Computed values

We ran HSE on NaFeS2 (space group Pna21, no. 33) and found that its calculated energy band gap is 2.55 eV. We ran HSE on Pr3HfAs2F7 (space group P-3m1, no. 164) (remark: 4f levels left out) and found that its calculated energy band gap is 0.61 eV. When Sr3SnI2 (space group Fddd, no. 70) is calculated with HSE, the calculated energy band gap is 0.78 eV. We ran HSE on Re4PS8Br2 (space group P-1, no. 2) and found that its calculated energy band gap is 1.92 eV. We ran r²SCAN on Rb2GaAlSn4 (space group C2, no. 5) and found that its calculated energy band gap is 0.56 eV. When MgTe3 (space group P21/m) is calculated with HSEsol, the calculated energy band gap is 0.54 eV. When Mg2Hf2Te4IBr3 (space group P3m1) is calculated with HSE, the calculated energy band gap is 0.00 eV. We ran r²SCAN on Mg2Mn(CN2)3 (space group C2/m, no. 12) and found that its calculated energy band gap is 2.77 eV. We ran DD-r²SCANH on CoAl(BO3)2 (space group R32, no. 155) and found that its calculated energy band gap is 4.90 eV. When pyrochlore yttrium dititanate is calculated with r²SCAN, the calculated energy band gap is 3.28 eV. When Ca3LaV4O12 (space group Im-3, no. 204) is calculated with r²SCAN, the calculated energy band gap is 0.00 eV. We ran HSE on Mg7Sn2Sb2 (space group Fd-3m, no. 227) and found that its calculated energy band gap is 0.54 eV. We ran HSE on Li3SmAt6 (space group C2/m) (remark: 4f levels left out) and found that its calculated energy band gap is 3.40 eV. We ran HSE on PtIrTeSe3 (space group P2/m) and found that its calculated energy band gap is 0.23 eV. We ran r²SCAN on HfNb8Cd9 (space group Amm2, no. 38) and found that its calculated energy band gap is 0.00 eV. When RbLi3Lu2O5 (space group Cmcm, no. 63) is calculated with HSE, the calculated energy band gap is 5.58 eV.